- CoLiSiZr (P4/nmm, #129): HSE06 maximum local spin moment 1.480 Bohr magnetons